First-principles data

Mg$_{2}$Cu (space group Fddd, No. 70); optB88-vdW; N(E) within ~0.4 eV of E$_{F}$: 0.326 states/eV per atom
LuPtAs (space group P63/mmc), Si substituting for As, 25% Si; HSE06; N(E) within ~0.4 eV of E$_{F}$: 0.279 states/eV per atom